DFT results

Q: What does HSE06 on r2SCAN geometries give for Zn_i at the core of the undissociated 60° dislocation in Si (Fd-3m) (Burgers vector 1/2⟨110⟩, line along ⟨110⟩, glide plane (111), core structure: glide set, with a 5/7 ring and its core atoms paired along the line, one defect per 15.4 Å of line) (remark: the same calculation in r2SCAN missed its lab check)?
A: The dislocation binding energy for a Fermi level 0.23 eV above the valence band maximum, positive if attractive is 1.11 eV and the dislocation binding energy for a Fermi level 0.73 eV above the valence band maximum, positive if attractive is 1.72 eV.

Q: What does r2SCAN molecular dynamics give for one impact of a neutral 50 eV Ar atom on pristine Cu(100) (normally incident, aimed 0.95 Å from one top-layer Cu atom and 1.75 Å from another, substrate temperature 0 K, depths relative to the highest substrate atom, negative above it) (remark: one trajectory, not a mean)?
A: The projectile KE after 22.8 fs is 22.94 eV, the projectile KE after 29.3 fs is 17.79 eV, the projectile KE after 103.9 fs is 0.97 eV, the projectile KE after 185.5 fs is 1.23 eV, the projectile KE after 242.4 fs is 1.22 eV and the projectile KE after 327.8 fs is 1.17 eV.